Computed values

compound & case & functional & remark & log10 of the rate constant (s⁻¹) for reaction from the adsorbed state at 100 °C & log10 of the rate constant (s⁻¹) for reaction from the adsorbed state at 200 °C & log10 of the rate constant (s⁻¹) for reaction from the adsorbed state at 300 °C & log10 of the rate constant (s⁻¹) for reaction from the adsorbed state at 400 °C \\
\hline
non-crystalline SiO$_2$ bearing 4.1 surface OH groups per nm² & reaction O-H* + SiMe(NMe2)3 → O-SiMe(NMe2)2* + HNMe2 (first ligand exchange), 1.45 nm² cell & transition-state theory on HSE06-D3(BJ)//r2SCAN+rVV10 & r2SCAN+rVV10 missed its lab check on barriers; one patch of a glass that a learned potential made & -1.0 & 2.0 & 3.9 & 5.2 \\